Computed values

We ran TASK on r²SCAN+rVV10 geometries on a parallel-plate capacitor of wurtzite-type Al0.67Sc0.33N(0001) with both Pt(110) plates grounded (sharp-interface monodomain model, 8 cation planes, ordered supercell with zigzag minority-cation chains, Pt (fcc, Fm-3m) strained to the film's in-plane cell) (remark: not checked against measurements; the electrode is strained by up to 6.5%) and found that its out-of-plane electric field in the film (negative when opposite to the polarization) is -1.1 MV/cm.